Simulation summary

r2SCAN + Boltzmann transport with a constant relaxation time run on beta′-TaRu, after r2SCAN structural relaxation (remark: this method missed its lab check on Hall coefficients for a constant mean free path; the lattice has imaginary phonons at 295 K in one or more functionals; the mean Hall coefficient's sign depends on the scattering that is assumed) finished: 295 K ordinary Hall coeff. (low field, B along a, − for electrons, + for holes) = 0.109 ×10⁻¹⁰ m³/C, ordinary Hall coefficient R0 in the low-field limit (T = 295 K, H ∥ c, negative for electrons) = 0.159 ×10⁻¹⁰ m³/C, ordinary RH at 295 K (low-field limit, directional average, negative if electron-like) = 0.126 ×10⁻¹⁰ m³/C